{"compound": "monoclinic ZrWN", "space_group": "#8", "method": "vdW-DF-C09", "electronic density of states near the Fermi level (within about 0.2 eV) [states/eV per atom]": 0.342}
{"compound": "orthorhombic Hf2TiMoSi4", "space_group": "#47", "system": "at a pressure of 3 GPa", "method": "SCAN", "remark": "doubtful", "electronic density of states near the Fermi level (within about 0.2 eV) [states/eV per atom]": 0.501}